Calculated properties

Al(C2H5)2(a) → Al(C2H5)(a) + C2H5(a) at the Al-terminated Al3Ta(110) surface by rev-vdW-DF2 (remark: this method missed its lab check; no saddle was found on the path; the top lies below the separated reactants or products) => maximum energy along the proposed reaction path, relative to the adsorbed reactant 0.08 eV
the reaction CuCl* → Cu* + Cl* on Al-terminated θ-CuAl2(001) precovered with 4.1 CH3 per nm², 1.46 nm² cell by rev-vdW-DF2 (remark: this method missed its lab check on clean surfaces' barriers; the surface itself rearranges; an adsorbed state may be short-lived; it may split as it lands; no saddle, as the path falls straight to the products) => maximum energy along the proposed reaction path, relative to the adsorbed reactant 0.04 eV
reaction Ru(tmm)(CO)3* → Ru(tmm)(CO)2* + CO* on Ru(0001) precovered with 7.5 H per nm², 1.59 nm² cell, tmm: trimethylenemethane by r2SCAN+rVV10//rev-vdW-DF2 (remark: the same calculation in rev-vdW-DF2 missed its lab check on clean surfaces' barriers; an adsorbed state may be short-lived; no saddle, as the path falls straight to the products) => maximum energy along the proposed reaction path, relative to the adsorbed reactant 0.04 eV
reaction Ti(CH3CH(CH3)O)3(NH)* → Ti(CH3CH(CH3)OH)(CH3CH(CH3)O)2N* on N/Ti-terminated TiN(100) by RPBE//rev-vdW-DF2 (remark: no saddle, and the path may rise further) => maximum energy along the proposed reaction path, relative to the adsorbed reactant 1.41 eV